Simulation summary

| crystal | case | theory | remark | net s spin on the atom (in its PAW sphere) [electrons] | net p spin on the atom (in its PAW sphere) [electrons] |
|---|---|---|---|---|---|
| non-crystalline In-Ga oxide of metal composition In:Ga = 1:5 | O atom (neighbours Ga at 1.85 Å (which has 3 O), Ga at 1.86 Å (4 O), Ga at 1.97 Å (5 O); 2.99 Å from the defect) at an O vacancy (charge +1; the missing O was bonded to 4 Ga; nearest metals Ga at 1.9 Å, Ga at 2.2 Å, Ga at 2.3 Å, Ga at 2.4 Å and Ga at 3.5 Å) | HSE06 on r2SCAN geometries | a learned potential made the glass; it may ionize in a larger cell; this form is never the stable one in HSE06 | 0.008 | 0.033 |